Calculated properties

cadmium diarsenide (I4122, #98) by HSE06+D3 => average volume per atom 23.9 Å3/atom
TaNi5 (F-43m) by r2SCAN => net magnetization 0.00 μ_B/atom
CsTaF6 (R-3) by r2SCAN => enthalpy of formation -3.54 eV/atom
Sc5NSe5 (C2/m, #12) by PBEsol => enthalpy of formation -1.67 eV/atom
SrPb2TeSe2 (P-3m1, #164) by r2SCAN+rVV10 => shear modulus of elasticity 28 GPa, Young's modulus 70 GPa
InSbO3 (R-3, #148) by vdW-DF3-opt2 => enthalpy of formation -1.52 eV/atom
Ga5SbAs4 (P21, #4) by the study of doping limits (r2SCAN+rVV10, against HSE06's band edges) => p-type doping limit above the VBM -0.97 eV, n-type doping limit below the conduction band minimum -0.09 eV
Sr7NiSn8O24 (Pm, #6) by r2SCANh (remark: the magnetic order is undecided) => maximum on-site magnetic moment 1.62 μ_B, saturation magnetisation μ_0M_s 0.04 T, energy gain of the FM state over the most stable alternative spin configuration 0.0 meV per magnetic atom
Be10Se11 (C2/m, #12) by r2SCAN+rVV10 => enthalpy of formation -0.85 eV/atom
SrB12O19 (Pmn21, #31), compare: mixture by PBEsol against the same mixture relaxed again => PBEsol energy relative to the mixture of competing phases -11 meV per atom
NaBiTeSe (R3m, #160) by r2SCAN+rVV10 => shear modulus of elasticity 21 GPa, Young's modulus 53 GPa
Sc14ThN15 (I4/m, #87) by r2SCAN => enthalpy of formation -2.11 eV/atom